Calculated properties

Task: estimate the PET-OMAD-S (machine-learned potential) result for substitutional Al on the Mg site (Al_Mg) in BaMg2Si2 [#139] (sublattice concentration 1/10).
Answer: substitution energy 0.20 eV

Task: estimate the r2SCAN+D3(BJ)-ATM result for substitutional P on the Te site (P_Te) (next to 2 V and 1 Zr) in a sheet of ZrV2Te6 (sublattice concentration 1/18) (remark: doubtful: it includes the strain energy of another functional's geometry).
Answer: substitution energy 0.73 eV